First-principles data

transition-state theory on r2SCAN+rVV10 (no better than guessing on published processes) run on bare Ru(0001) vs. a-InGaZnO4 (6.9 OH/nm²), initial uptake of tricarbonyl(trimethylenemethane)ruthenium with no inhibitor, precursor partial pressure 10 Pa (remark: this method missed its lab check on sticking probabilities; first steps on ideal surfaces, not a film's selectivity; one patch of a glass that a learned potential made; the slab has a lower form; this approach missed its lab check on selectivity; uptake on InGaZnO4 may be too low; uptake on Ru(0001) may be too high) finished: log10 of the uptake rate on Ru(0001) over that on InGaZnO4 (150 °C) = 9.9